First-principles data

Within DFT-r2SCAN, an In atom (with a share of the trapped electrons; neighbours O at 2.13 and 2.27 Å; H at 2.34 Å; nearest metal Zn at 2.58 Å; 2.34 Å from the defect) at an O vacancy holding one H (charge -1; as H on metal; the missing O was bonded to 2 In and 2 Zn; nearest metals Zn at 1.7 Å, Zn at 1.9 Å, In at 2.7 Å, In at 2.7 Å and Ga at 3.2 Å) in a-InGaZnO4 obtained at a quenching rate of 270 K ps⁻¹ (remark: such values missed their lab check, which had only other elements; a learned potential made the glass; metals trap two of the electrons, and in HSE06 such forms are almost never as stable as charge +1; includes a lasting rearrangement of the glass) is found to have a QCC C_Q for In-115 of -566 MHz and a η (EFG) of 0.39.
An In atom (bonded to 6 O at 2.07 to 2.35 Å) in amorphous In-Ga oxide (In:Ga = 3:1) (defect-free, quenched sample 4) was studied in r2SCAN with semicore states (remark: such values missed their lab check, which had only other elements; a learned potential made the glass), where its QCC C_Q for In-115 equals 76 MHz.